First-principles data

A Ga atom (with a share of the trapped electrons; neighbours O at 1.90, 1.92 and 1.96 Å; nearest metal In at 2.70 Å; 2.69 Å from the defect) at interstitial H (charge -1; as a hydroxyl; nearest metals Zn at 2.4 Å, Zn at 2.4 Å, Ga at 2.7 Å, In at 3.0 Å and Zn at 3.4 Å) in a-InGaZnO4 (low density, 5.24 g/cc) was studied in HSE06 on r²SCAN geometries (remark: such values missed their lab check; a learned potential made the glass; metals trap two of the electrons, and in HSE06 such forms are almost never as stable as charge +1; includes a lasting rearrangement of the glass), where its ⁷¹Ga quadrupolar coupling constant C_Q equals 18.3 MHz and its quadrupole asymmetry parameter η equals 0.77.